First-principles data

When As$_4$CuInSi$_2$ (space group #82) is calculated with r²SCAN+rVV10, the theoretical density is 5.04 g/cc, the decomposition energy ΔE$_d$ (compound minus competing phases) is -6 meV atom⁻¹ and the cohesive energy E$_c$ is 3.76 eV per atom. When AgBr$_4$Pr (space group #174) (temperature: 300) is calculated with PET-OMat, anharmonic (SCPH), static frequency at 300 K, on a structure that the potential relaxed and DFT didn't, the static frequency of the lowest-lying zone-centre optic mode at room temperature by SCPH with a machine-learning interatomic potential is 10 cm⁻¹. We ran Boltzmann equation in r²SCAN+rVV10 on AlAs$_2$CaGa (space group #186) (temperature: 300, grain: 50) and found that its orientation-averaged phonon thermal conductivity at room temperature from r²SCAN Boltzmann transport calculations is 8.27 W m⁻¹ K⁻¹, its lattice thermal conductivity along the least conductive direction at room temperature (BTE, r2SCAN) is 5.17 W m⁻¹ K⁻¹, its max/min LTC anisotropy at room temperature (DFT-r2SCAN + BTE) is 1.90, its mean fractional phonon linewidth at room temperature from r²SCAN Boltzmann transport calculations is 0.7 %, its fractional contribution of intermode tunnelling to κ$_{ph}$ at room temperature from the phonon Boltzmann equation in r2SCAN is 1 % and its κ$_{ph}$ at room temperature including boundary scattering in 50 nm grains (r2SCAN with a dispersion correction) is 4.4 W m⁻¹ K⁻¹. When rock-salt HfN (space group Fm-3m) is calculated with r2SCAN, the modulus of rigidity (G) is 164.3 GPa and the Young's modulus of elasticity is 413 GPa. As measured, it has a shear modulus of 202 GPa (cubic) and a Young's modulus of 420 GPa (ceramic, 298 K, 5% porosity). We ran r²SCAN, of the electrons alone, at long wavelengths on Cl$_2$FSb (space group #2) and found that its birefringence Δn is 0.238 and its index of refraction is 1.834. When Ag$_6$InLi (space group #225) is calculated with PBEsol, the theoretical density is 9.43 g/cc and the DOS at E$_F$ is 0.25 per eV per atom. When CaLiN (space group #62) is calculated with r2SCAN, the r2SCAN high-frequency relative permittivity is 5.27. When Ba$_2$CdLi$_6$ (space group #123) is calculated with r2SCAN, the formation enthalpy is -0.05 eV per atom.